At the r²SCAN+rVV10 level, an O atom (in C6H17HfN2O2; bonded to H, O and Hf; donating an H bond to O) of the adsorbed product of the step O-Hf(NEtMe)3* + H2O2 → O-Hf(NEtMe)2(OOH)* + HNEtMe (earlier: Hf(NEtMe)4 binds at O-H and loses NEtMe as HNEtMe) on hydroxylated α-cristobalite SiO2(101) (single silanols, 4.9 OH/nm²) (0.61 nm⁻² coverage) (remark: the product may have lower forms) shows a bond distance R(O–H) of 0.98 angstrom, an O-O bond distance of 1.49 angstrom, a bond distance R(O–Hf) of 2.24 angstrom, a hydrogen-bond distance from the donated H to the O acceptor of 1.83 angstrom and a vertical position with respect to the top non-H surface atom prior to adsorption of 1.4 angstrom.